DFT results

compound, symmetry, case, method, substitution energy [eV]
tetragonal WO3, P4/ncc, "Pd atom occupying a W lattice site, sublattice concentration 1/8", r2SCAN, 11.68